SOGGA run on Sr2CaS3 in P-3m1 finished: E_form = -2.13 eV atom⁻¹
r2SCAN+rVV10 run on Hf2Sn2PtS10 in P-3m1 finished: E_form = -1.09 eV atom⁻¹
WC run on ordered Sc2Hf0.5Ti0.5In3 in I4/mmm (remark: doubtful: it includes the strain energy of another functional's geometry) finished: E_form = -0.38 eV atom⁻¹
PET-OMAD-S (machine-learned potential) run on K2PtC2 in P-3m1 finished: E_form = -0.03 eV atom⁻¹
LAK run on Sc3AuGa3Si2 in P-62m finished: E_form = -0.55 eV atom⁻¹
PET-MAD-S 1.6 (machine-learned potential) run on Ti2Ir2RhPt3 in Fmmm finished: E_form = -0.84 eV atom⁻¹
r2SCAN meta-GGA run on BaScAgTeSe2 in Cmc21 finished: E_form = -1.55 eV atom⁻¹
DFT-LDA run on MoGeSi in I4mm finished: E_form = -0.39 eV atom⁻¹